## CsTeSe3 (space group P21/c), hydrogen at an interstitial site
DD-RSH-CAM results
(+1/-1) thermodynamic transition level above the valence band edge: 0.59 eV
(+1/-1) thermodynamic transition level below the conduction band edge: 0.90 eV

## SrMg2As2 (space group P-3m1), O on As's site
r²SCAN+rVV10 with HSE06 band edges results
(+1/0) thermodynamic transition level above the valence band edge: 1.49 eV
(+1/0) thermodynamic transition level below the conduction band edge: 0.46 eV

## wurtzite ZnO (space group P63mc), Cu on Zn's site next to Na on Zn's site
r2SCAN meta-GGA results
(0/-1) thermodynamic transition level above the valence band edge: 0.42 eV

## Ga7AlP8 (space group F-43m), phosphorus antisite on the gallium site, site at 0 0 0, multiplicity 4, Wyckoff letter a
HSE06 hybrid DFT results
(+2/+1) thermodynamic transition level above the valence band edge: 1.09 eV
(+2/+1) thermodynamic transition level below the conduction band edge: 1.18 eV
(+1/0) thermodynamic transition level above the valence band edge: 1.37 eV
(+1/0) thermodynamic transition level below the conduction band edge: 0.89 eV
(0/-1) thermodynamic transition level above the valence band edge: 2.01 eV
(0/-1) thermodynamic transition level below the conduction band edge: 0.26 eV

## Sr2P2S6 (space group P21/c), F on S's site, site 4e at 0.09 0.2 0.94
HSE06 hybrid DFT results
(+1/-1) thermodynamic transition level above the valence band edge: 2.00 eV
(+1/-1) thermodynamic transition level below the conduction band edge: 2.27 eV

## hexagonal RbMgF3, barium atom occupying a rubidium lattice site, 2b site (0, 0, 0.25)
r²SCAN with HSE06 band edges results
remark: further charges may be stable
(+1/0) thermodynamic transition level above the valence band edge: 8.67 eV
(+1/0) thermodynamic transition level below the conduction band edge: 0.62 eV

## LiC2O2 (space group C2/m), F on O's site, site 4i at 0.19 0 0.13
HSE06 hybrid DFT results
(+1/0) thermodynamic transition level above the valence band edge: 2.03 eV
(+1/0) thermodynamic transition level below the conduction band edge: 1.67 eV
(0/-1) thermodynamic transition level above the valence band edge: 2.45 eV
(0/-1) thermodynamic transition level below the conduction band edge: 1.25 eV

## zinc-blende GaAs, selenium-arsenic pair (Se_As–As_Ga)
r2SCAN meta-GGA results
remark: at or just beyond a band edge in HSE06
(+1/-1) thermodynamic transition level above the valence band edge: 1.19 eV

## Mg3ZnO4 (space group P4/mmm), vacant oxygen site, Wyckoff 1d, x = 0.5, y = 0.5, z = 0.5
HSE06 hybrid DFT results
(+2/+1) thermodynamic transition level above the valence band edge: 2.07 eV
(+2/+1) thermodynamic transition level below the conduction band edge: 2.46 eV
(+1/0) thermodynamic transition level above the valence band edge: 2.33 eV
(+1/0) thermodynamic transition level below the conduction band edge: 2.20 eV

## rutile TiO2 (space group P42/mnm), S on O's site
r²SCAN with HSE06 band edges results
remark: further charges may be stable
(+4/0) thermodynamic transition level above the valence band edge: 2.14 eV
(+4/0) thermodynamic transition level below the conduction band edge: 1.24 eV

## BaWO4-II, carbon atom occupying an oxygen lattice site, Wyck. 4e, frac. coords [0.22, 0.73, 0.55]
r²SCAN with HSE06 band edges results
remark: further charges may be stable
(+4/+2) thermodynamic transition level above the valence band edge: 2.50 eV
(+4/+2) thermodynamic transition level below the conduction band edge: 2.63 eV
(+2/+1) thermodynamic transition level above the valence band edge: 2.58 eV
(+2/+1) thermodynamic transition level below the conduction band edge: 2.56 eV
(+1/0) thermodynamic transition level above the valence band edge: 3.20 eV
(+1/0) thermodynamic transition level below the conduction band edge: 1.93 eV

## BaSr4Au2O8 (space group I4/mmm), gold antisite on the barium site
HSE06 hybrid DFT results
(+1/0) thermodynamic transition level above the valence band edge: 1.32 eV
(+1/0) thermodynamic transition level below the conduction band edge: 1.70 eV
(0/-1) thermodynamic transition level above the valence band edge: 1.43 eV
(0/-1) thermodynamic transition level below the conduction band edge: 1.59 eV
(-1/-2) thermodynamic transition level above the valence band edge: 2.95 eV
(-1/-2) thermodynamic transition level below the conduction band edge: 0.06 eV